Simulation summary

Within rev-vdW-DF2, Sc_Ta in TaSi₂(101̄2) (Si-terminated, site depth 0.8 Å) is found to have a height of Sc above the clean surface's top atoms of -0.45 Å, a displacement of Sc from the lattice site of 0.34 Å, a distance from Sc to the nearest Si of 2.67 Å, a distance from Sc to the nearest Ta of 3.27 Å, a Bader charge of Sc of 1.35 e and a largest displacement of a host atom of 0.23 Å.
Within rev-vdW-DF2, a substitutional Sc atom in the top layer of Pt(111) is found to have a height of Sc above the clean surface's top atoms of 0.13 Å, a displacement of Sc from the lattice site of 0.13 Å, a distance from Sc to the nearest Pt of 2.79 Å, a Bader charge of Sc of 1.61 e and a largest displacement of a host atom of 0.07 Å.